First-principles data

With r2SCAN+D4, we obtain for the (11-20) facet of trigonal SrLaZn2Si2 [P-3m1] (t_film = 6.3 Å) an E_surf of 1.31 J/m2.

Calculations on the (11-20) facet of rhombohedral Ru2Ni3Cu2 [R3m] (t_film = 3.9 Å) with DFT-r2SCAN (remark: doubtful) yield an E_surf of 2.32 J/m2.

With DFT (LDA), we obtain for the (010) facet of orthorhombic HgZnS2 [Pna21] (t_film = 4.0 Å) (remark: doubtful: it includes the strain energy of another functional's geometry) an E_surf of 0.45 J/m2.

Calculations on the (110) facet of cubic LiI [Fm-3m] (t_film = 6.3 Å) with MS-PBEl yield an E_surf of 0.18 J/m2.

With DFT-HSE06, we obtain for the (001) surface of β-BiFeO3 [Pnma] (10.7 Å film) (remark: not the ground state; doubtful: it includes the strain energy of another functional's geometry) an E_surf of 0.80 J/m2.

With HSE03, we obtain for the (001) facet of tetragonal Y5Bi4S [I4/m] (t_film = 9.2 Å) (remark: doubtful: it includes the strain energy of another functional's geometry) an E_surf of 0.48 J/m2.

With PET-OMat-S (machine-learned potential), we obtain for the (11-20) facet of rhombohedral CaPdCuZn [R3m] (t_film = 4.3 Å) an E_surf of 0.91 J/m2.

With DFT-PBEsol, we obtain for the (11-20) facet of trigonal CoAu2CuSn4 [P3m1] (t_film = 6.2 Å) an E_surf of 1.04 J/m2.

With DFT-r2SCAN, we obtain for the (110) facet of orthorhombic InGa2As3 [C2221] (t_film = 5.5 Å) an E_surf of 0.76 J/m2.

With DFT-PBEsol, we obtain for the (11-20) facet of hexagonal HfZrN2 [P-6m2] (t_film = 7.9 Å) an E_surf of 2.83 J/m2.

Calculations on the (11-20) facet of hexagonal ZrTiB4 [P6/mmm] (t_film = 7.7 Å) with SevenNet-l3i5 (machine-learned potential) yield an E_surf of 2.71 J/m2.

With DFT-HSE06, we obtain for the (11-20) surface of SrAu3 [R-3m] (11.7 Å film) (remark: doubtful: it includes the strain energy of another functional's geometry) an E_surf of 0.72 J/m2.

Calculations on the (110) facet of cubic WMo3 [Fm-3m] (t_film = 6.7 Å) with DFT-PBEsol yield an E_surf of 3.34 J/m2.

With DFT-HSE06, we obtain for the (110) facet of tetragonal La3Zn2Al [P4/mmm] (t_film = 5.2 Å) (remark: doubtful: it includes the strain energy of another functional's geometry) an E_surf of 0.85 J/m2.

Calculations on the (100) facet of tetragonal CrCoPt2 [I4/mmm] (t_film = 5.6 Å) with DFT-r2SCAN (remark: not the ground state) yield an E_surf of 2.14 J/m2.

With DFT-HSE06, we obtain for the (100) facet of orthorhombic TiTa [Cmmm] (t_film = 6.9 Å) (remark: doubtful: it includes the strain energy of another functional's geometry) an E_surf of 2.36 J/m2.

Calculations on the (10-10) facet of hexagonal La6AlSb2 [P-62m] (t_film = 14.7 Å) with r2SCAN+D3(BJ) yield an E_surf of 0.96 J/m2.

With DFT-HSE06, we obtain for the (11-20) surface of MnFeNi2 [R3m] (4.9 Å film) (remark: doubtful: it includes the strain energy of another functional's geometry) an E_surf of 1.11 J/m2.

With MACE-MPA-0 (machine-learned potential), we obtain for the (10-10) surface of Zr3RuZn2 [P-3m1] (4.0 Å film) an E_surf of 1.64 J/m2.

Calculations on the (001) facet of tetragonal Ra2GeO4 [I4/mmm] (t_film = 13.3 Å) with DFT-PBEsol yield an E_surf of 0.25 J/m2.

With DFT-r2SCAN, we obtain for the (11-20) facet of trigonal AlSnO3 [P-31m] (t_film = 7.5 Å) (remark: doubtful: a missing or small moment may come from starting with too little spin, or none) an E_surf of 0.91 J/m2.

Calculations on the (010) facet of monoclinic Fe3CoNi6 [P21/m] (t_film = 8.0 Å) with WC (remark: doubtful: it includes the strain energy of another functional's geometry) yield an E_surf of 2.70 J/m2.

With SOGGA, we obtain for the (101) surface of Pd5Cu4 [I4/mmm] (13.4 Å film) (remark: doubtful: it includes the strain energy of another functional's geometry) an E_surf of 1.99 J/m2.

With SevenNet-0 (machine-learned potential), we obtain for the (010) surface of Ga2Ge2O7 [C2/m] (12.8 Å film) an E_surf of 0.70 J/m2.